First-principles data

LDA gives Cd6S3TeSe2 (space group P31m, no. 157) (remark: doubtful: it includes the strain energy of another functional's geometry) an E_mix (ref. Cd2SSe and Cd2STe, both P3m1) of -0.856 meV per atom. PBEsol+D3(BJ) gives Cd8S4Te3Se (space group P3m1, no. 156) (remark: doubtful: it includes the strain energy of another functional's geometry) an E_mix (ref. Cd2SSe and Cd2STe, both P3m1) of 1.078 meV per atom.